compound; case; functional; remark; result
Pb-substituted perovskite SrTiO3 (4 Pb on Sr sites per 8 formula units); single SQS cell, stress σ = 0, SG P42mc, pseudocubic setting with a ≤ b ≤ c; DFT-LDA; not checked against measurements; "lattice parameter a 3.862 angstrom; b lattice parameter 3.862 angstrom; unit-cell dimension c 3.933 angstrom; V/Z 58.64 Å^3; avg. ∠M–X–M (X = anion linking MX₆ octahedra) 170.3 deg"
dissociation of adsorbed MoO2I2 into adsorbed MoO2I and I on Al-precovered Mo(321) (5.4 Al atoms per nm²); periodic surface cell of 1.11 square nanometres; harmonic transition-state theory on optB88-vdW//rev-vdW-DF2; "the same calculation in rev-vdW-DF2 missed its lab check on clean surfaces' barriers; may be too fast, as any rise to the separated fragments isn't counted"; log10 γ at 300 °C, γ = reaction probability per gas-surface collision 0.0
elementary step *H2O2 → 2 *OH on Ir(111) in the presence of 2.9 preadsorbed CH2CHCH2 species per nm²; periodic surface cell of 1.03 square nanometres; harmonic transition-state theory on RPBE//rev-vdW-DF2; -; "log10 of the forward rate constant in s⁻¹ at 200 °C 8.9; log10 of the forward rate constant in s⁻¹ at 300 °C 9.5; log10 of the forward rate constant in s⁻¹ at 400 °C 10.0; log10 of the site-normalized backward rate constant in s⁻¹ at unit coverages, 300 °C -7.9"
SiH2I2(ad) → SiHI2(ad) + H(ad) on RuSi(110) (CsCl prototype, Ru/Si-terminated) with TMM precoverage 2.1 nm⁻²; 0.97 nm² cell, tmm: trimethylenemethane; harmonic transition-state theory on rev-vdW-DF2; "this method missed its lab check on clean surfaces' barriers; the surface itself rearranges; the layer rearranges into a higher form than its reference, and a lower one may exist; the barrier may be too low, as DFT didn't follow the whole path"; "log10 of the site-normalized backward rate constant in s⁻¹ at unit coverages, 300 °C 3.0; log10 γ (reaction probability per gas-phase collision with the surface, no blocking by the layer, 300 °C) 0.0"